Simulation summary

Nb2O5 (amorphous), reaction Nb-O + H2 → Nb-H + H-O of one molecule with one Nb-O bond, one 3.99 Å Nb–O bond, chosen for its low transition state, attacked Nb coordinated to 6 O, leaving O coordinated to 2 Nb, angles 55° and 167° to the bond, before the molecule is introduced by r²SCAN+rVV10 (remark: a learned potential made the glass) → attacked-Nb Bader charge 2.81 e, Bader charge on the leaving O atom -1.05 e
interstitial chlorine in a stack of a-HfO2 and a-SiO2 between (001)-oriented TiN electrodes, enriched by 1.7 O atoms per nm², 2.3 Å from the electrode's outer plane at interface 1 (with the amorphous HfO2), 8.6×10¹³ per cm² by HSE06 (remark: one site in one model; the defect moves or rebonds away from this site) → ΔN_Bader of the electrode due to the defect (positive for electrons gained) -0.51, net atomic charge of Cl from Bader analysis -0.73 e
polar orthorhombic (Pca21) Hf0.5Zr0.5O2 with Sr on 3.12% of the cation sites and compensating vacancies on 1.56% of the O sites, (111) film at +2% biaxial strain, one quasi-random Zr16Hf15SrO63 cell, uniform polarization reversal with the polar and spacer layers swapping roles by PBEsol (remark: the same calculation in r2SCAN+rVV10 missed its lab check; another path to the same state is lower; real films switch at far lower fields) → intrinsic coercive field from the maximum slope of the switching path, forward 12.6 MV/cm, backward-switching intrinsic Ec, from the steepest gradient of the energy–polarization path 12.1 MV/cm
Si, Sn–Te defect pair (SnSi–TeSi), minimum-energy configuration at every charge state by DD-r²SCAN → algebraically smallest eigenvalue of Pij, the elastic dipole tensor, in the +2 charge state with EF at the valence-band edge (positive if the crystal expands) 14.3 eV, elastic dipole tensor, middle principal component, q = +2, EF at VBM, positive if the defect expands the lattice 15.8 eV, P1 in the +2 charge state for EF = Ev (elastic dipole principal values ordered P1 ≥ P2 ≥ P3, positive for dilatation of the crystal) 15.8 eV
wet-etch reaction in which aqueous F⁻ breaks the Si-Si bond of silicon modeled as a SiF3-SiH2F cluster, 3 additional explicit H₂O, etchant at 1 mol L⁻¹, associative reaction path by LC-ωPBE-D3(BJ)/SMD//B3LYP-D4 (remark: this method missed its lab check; the change with temperature is unreliable; rough, as its top isn't a saddle) → lg(k/s⁻¹) per bond from Eyring theory at 80 °C and c(etchant) = 1 mol/L -1.4
FE PbTiO3 (tetragonal, P4mm, (001) orientation) between the Ru-terminated faces of two RuAl(001) electrodes shorted together, 16 cation planes thick, ending in TiO2 below and PbO above, CsCl-type RuAl strained to fit the film, abrupt single-domain model, polarized toward the top interface by r²SCAN+rVV10 (remark: not checked against measurements; the electrode is strained by up to 8.0%) → out-of-plane zero-field polarization of the structure at the film center 89.8 μC cm⁻², electric displacement at the centre of the film 89.2 μC cm⁻², relative change in out-of-plane lattice spacing from bulk to film center at the same in-plane lattice -0.2 %
single V atom adsorbed on Ag(111) by r²SCAN+rVV10 (remark: this method missed its lab check on barriers) → hopping diffusion barrier E_hop along the lowest-barrier direction 0.038 eV
gas-phase oxidative addition Rh(C2H4)Cp + SiHCl3 → RhH(SiCl3)(C2H4)Cp by transition-state theory with Eckart tunneling on PBE0-D3(BJ)//ωB97X-D3(BJ) (remark: the same calculation in ωB97M-V missed its lab check on rates; overstated, as the saddle lies below the reactants; may be far slower at low pressure) → common logarithm of the high-pressure limiting rate coefficient in cm³ molecule⁻¹ s⁻¹ at 100 °C -11.8, common logarithm of the high-pressure limiting rate coefficient in cm³ molecule⁻¹ s⁻¹ at 200 °C -12.6, common logarithm of the high-pressure limiting rate coefficient in cm³ molecule⁻¹ s⁻¹ at 300 °C -13.1, common logarithm of the high-pressure limiting rate coefficient in cm³ molecule⁻¹ s⁻¹ at 400 °C -13.4
the transition state of the gas-phase ligand exchange Co(Me-amd)2 + SiH2Cl2 → Co(Me-amd)Cl + SiH2ClN(C(CH3)(NCH3))(CH3), quartet path, step 2 of 2; Me-amd: N,N'-dimethylacetamidinate by ωB97X-D3(BJ) → Co–N separation for the bond that undergoes scission in the reaction 2.00 Å, Co-N MBO (bond broken on reaction) 0.53, Si–Cl separation for the bond that undergoes scission in the reaction 2.33 Å, Si-Cl MBO (bond broken on reaction) 0.66, r(Co–Cl) for the bond made in the reaction 2.36 Å, cobalt-chlorine bond order from Mayer analysis for the bond that the reaction forms 0.50
indium zinc oxide (amorphous, 1 In per 3 Zn), Zn atom (bonded to 4 O; 3.00 Å from the defect) at an O vacancy with one H 3.4 Å away (charge -1; as H on metal; the missing O was bonded to 3 In and 1 Zn; the metals nearest to the vacant site are In at 1.7 Å, Zn at 2.0 Å, Zn at 2.2 Å, Zn at 2.7 Å and Zn at 3.0 Å) by LAK on r²SCAN geometries (remark: such values missed their lab check; a learned potential made the glass; it may ionize in a larger cell; metals trap two of the electrons, and in HSE06 such forms are almost never as stable as charge +1) → electric quadrupole interaction constant C_Q(⁶⁷Zn) -20.9 MHz
α-cristobalite SiO2(101) with 4.9 single silanols per nm², C atom (in C5H7CuO2; bonded to 3 H and C; one of 2 alike) of the adsorbed product of the step O-H* + Cu(acac)2 → O-Cu(acac)* + Hacac, coverage 0.61 per nm² by HSE06 ΔSCF on r²SCAN+rVV10 geometries (remark: its lab check passed, but had no case like this; the product may have lower forms) → C 1s core-level binding energy (CLBE, from the surface's pre-adsorption vacuum level, aligned to one measured peak) 290.93 eV
α-Al2O3 (R-3c), La on Al's site next to La on Al's site, in its lowest form at each charge by HSE06 (remark: not checked against measurements) → defect relaxation volume in charge state -1 at EF = E_VBM 38.6 Å³, relaxation volume ΔV_rel of the -1 charge state, Fermi energy at the conduction band edge 30.4 Å³
reaction Sc(N(CH3)2)3* → Sc(N(CH3)2)2* + N(CH3)2* on Al/Sc-terminated Al3Sc(111) precovered with 6.9 CH3 per nm², slab cell with a surface area of 2.03 nm² by RPBE//rev-vdW-DF2 (remark: getting through the layer probably has a higher barrier; it binds differently on the clean surface) → TS energy shift, covered minus clean surface, gas-referenced 2.81 eV
zinc-blende GaAs (F-43m), interstitial Pt, charge 0, atom: As with 4 Ga at 2.43 to 2.63 Å and 1 Pt at 2.51 Å, 2.5 Å from the defect by PBEsol ΔSCF on r²SCAN geometries (remark: such values missed their lab check; one k-point can split like atoms by about 0.3 eV) → As 3d core-level shift (CLS) referenced to the ideal bulk crystal -0.13 eV
amorphous InGaZnO_x (In/Ga/Zn molar ratio 1/1/2), O atom (bonded to 1 In, 1 Ga and 1 Zn; 3.18 Å from the defect) at an O vacancy holding two H (charge +2; as one H on metal and a hydroxyl; the missing O was bonded to 1 Ga and 2 Zn; nearest metals Ga at 1.9 Å, Zn at 2.0 Å, Zn at 2.5 Å, Ga at 3.3 Å and Zn at 3.4 Å) by LAK on r²SCAN geometries (remark: such values missed their lab check; a learned potential made the glass) → C_Q(¹⁷O) 5.34 MHz
bixbyite In2O3 (Ia-3), Al on In's site next to Mo on In's site, in its lowest form at each charge by r²SCAN (remark: not checked against measurements) → defect relaxation volume in charge state +1 at EF = E_VBM -15.3 Å³, relaxation volume ΔV_rel of the +1 charge state, Fermi energy at the conduction band edge -9.9 Å³
indium gallium oxide (amorphous, 1 In per 2 Ga), O vacancy holding two H (charge +2) by r²SCAN (remark: not checked against measurements; a learned potential made the glass; without the cell's charged background, about 0.2 eV higher per unit of positive charge; with the core hole its sign may differ; some sites aren't minima in HSE06; some sites include a lasting rearrangement of the glass) → initial-state ΔEB(O 1s) (mean for non-hydroxyl O within 4 Å of the defect, referenced to the same atoms in the defect-free cell, averaged over 8 sites) 0.15 eV, initial-state O 1s BE shift (avg. over non-OH O within 4 Å of the defect vs. same atoms without it, min. of 8 sites) 0.07 eV, ΔBE(O 1s) (initial state, with defect minus without for the same atoms, mean over non-OH O at r ≤ 4 Å from the defect, max over 8 sites) 0.25 eV
amorphous InGaZnO_x (In/Ga/Zn molar ratio 5/1/6), O atom (bonded to 2 In and 1 Zn; 2.94 Å from the defect) at an O vacancy (charge 0; the missing O was bonded to 2 In and 1 Ga; nearest metals In at 1.6 Å, Ga at 1.7 Å, In at 2.4 Å, Zn at 3.3 Å and In at 3.6 Å) by LAK on r²SCAN geometries (remark: such values missed their lab check; a learned potential made the glass; it may ionize in a larger cell) → C_Q(¹⁷O) 3.95 MHz
decomposition of surface-bound CH3CH(CH3)OH to surface-bound CH3CH(CH2)OH and H on Ir(111) with 7.8 coadsorbed Cl atoms per nm², slab cell with a surface area of 1.03 nm² by optB88-vdW//rev-vdW-DF2 (remark: the same calculation in rev-vdW-DF2 missed its lab check on clean surfaces' barriers; the layer rearranges into a higher form than its reference, and a lower one may exist; the search may have missed a lower arrangement of the layer) → energy barrier for the surface reaction from the adsorbed initial state 1.14 eV, TS energy vs. gas-phase reactant 0.48 eV, TS energy shift, covered minus clean surface, gas-referenced 0.62 eV
rutile SnO2 (P42/mnm), Zn on Sn's site next to a vacancy of O, charge +1, spin 1/2, about Cs symmetry, nucleus: Sn with 6 O at 1.99 to 2.17 Å, 2.17 Å from the atom with the most spin by r²SCAN on HSE06 geometries → net spin within the atom's Voronoi cell -0.007 electrons
reaction Hf(cyclo[CCHCHCHCH])Cl3* → HfCl3* + cyclo[CCHCHCHCH]* on Si-terminated HfSi(210) (axes b < c < a) by harmonic transition-state theory on optB88-vdW//rev-vdW-DF2 (remark: the same calculation in rev-vdW-DF2 missed its lab check on barriers; the saddle has no imaginary mode on a rigid slab) → log10 of the backward rate constant in site⁻¹ s⁻¹ at 300 °C and unit coverages 9.1
Si-H cleavage in SiH2(NH2)-H + OH⁻ (aq) (model cluster of hydrogen-rich nitride or polysilazane), 3 additional explicit H₂O, etchant at 1 mol L⁻¹, associative reaction path by PBE0-D3(BJ)/SMD//B3LYP-D4 (remark: this method missed its lab check) → overall free-energy barrier ΔG‡ (25 °C, largest climb from the reactants or any earlier minimum) 44.7 kJ mol⁻¹, lg(k/s⁻¹) per bond from Eyring theory at 25 °C and c(etchant) = 1 mol/L 5.0
intermediate minimum on the potential energy surface for the gas-phase ligand exchange RhCl(CO)2 + GeH4 → RhH(CO)2 + GeH3Cl, singlet spin state, its reacting bonds limited to the old rhodium–chlorine and the new rhodium–hydrogen by r²SCAN-D4//ωB97X-D3(BJ) (remark: not checked against measurements) → enthalpy minus the summed enthalpies of the isolated reactants, all at 298 K -75.3 kJ mol⁻¹
Bi3SbTe6 (R-3m), Si atom occupying a Te lattice site (SiTe), ordered alloy, host site 6c (3 × Bi, ⟨d⟩ = 3.07 Å), μi = μi(pure element) by HSE06 (remark: not checked against measurements) → formation energy (EF = Eg/2) 2.24 eV, ground-state defect charge for EF − EV = Eg/2 -2 e, defect formation energy of the +4 charge state for EF at the valence band edge 1.39 eV, defect formation energy of the 0 charge state for EF at the valence band edge 2.25 eV, defect formation energy of the -2 charge state for EF at the valence band edge 2.96 eV